Calculated properties

| Crystal | Symmetry | Case | Theory | Density of states within about 0.4 eV of the Fermi level [states/eV per atom] |
|---|---|---|---|---|
| cubic palladium diselenide | No. 205 | Y$_{\mathrm{Pd}}$, 1 out of 8 | MS0 | 0.533 |
| hexagonal Co1 Pb3 Zr5 | No. 193 | Al$_{\mathrm{Co}}$, 1 out of 4 | r2SCAN+rVV10 | 0.773 |
| Hf3Zr4TiN8 | R-3m | O substituting for N (next to 3 Hf and 3 Zr), 1 in 16 | GGA-PBEsol | 0.341 |
| monoclinic La1 S6 Yb3 | No. 11 | - | HSE03 | 0.882 |
| orthorhombic Au2 In1 Mg3 | No. 26 | neutral V$_{\mathrm{In}}$, 24-atom supercell | r²SCAN | 0.316 |
| δ-AuSn | P63/mmc | Ge substituting for Au, 1 in 16 | r²SCAN | 0.351 |
| monoclinic Au8 Ca1 Pd4 | No. 12 | neutral V$_{\mathrm{Au}}$ (14-fold site), 26-atom supercell | HSE | 0.249 |
| monoclinic Ni1 Pt1 Si8 Ti6 | No. 6 | neutral V$_{\mathrm{Ti}}$ (site 6 of 6), 32-atom supercell | GGA-PBEsol | 0.587 |
| NbW4CN4 | P3m1 | O substituting for N (site 2 of 4), 1 in 16 | optPBE-vdW | 0.324 |
| tetragonal Hf1 In1 Ti2 | No. 123 | Pb$_{\mathrm{In}}$, 1 out of 8 | rev-vdW-DF2 | 1.238 |
| monoclinic Mo1 S1 Se9 Ta4 | No. 8 | Sb$_{\mathrm{Se}}$ (site 9 of 9), 1 out of 27 | r2SCAN+D3(BJ) | 0.628 |
| hexagonal Ni3 Sn1 | No. 194 | - | TM | 0.844 |